Computed values

crystal, space group, functional, remark, result
Cs2Na2ZrS3Se, P1, DFT (PBEsol), -, bulk modulus B 12 GPa
PdAuNiSn2, P3m1, DFT (PBEsol), without LO-TO splitting, highest phonon wavenumber at q = 0 (without LO–TO splitting) 212 cm-1